Calculated properties

We ran HSE06 at r2SCAN's lattice on Al_In–C_O in bixbyite In2O3 (space group Ia-3, No. 206) (charge +2, C1 symmetry, local vibrational mode: the highest of 7) (remark: its lab check passed, but had no case like this; the structure may be metastable in r2SCAN) and found that its harmonic frequency is 1442 cm⁻¹.